Computed values

tetragonal GaMg4Pd (110) surface (I422); RPBE; Cl adsorption energy (RPBE) -1.826 eV
Ga16Ge7CS8 (I-4); r2SCANh; magnetization M 0.00 μB per atom
Li7VAs4 (P42/nmc); r2SCAN; bulk modulus B 40 GPa
Hf12Sn3IrO32 (C2); r2SCAN (remark: the magnetic order is undecided); magnetization M 0.02 μB per atom